Compound  Symmetry  Method  Volume [Å³/atom]
CaMgTi₂O₆  P2₁/m  r2SCAN meta-GGA  10.6
In(NO₂)Cl₂  C2/c  rev-vdW-DF2  20.7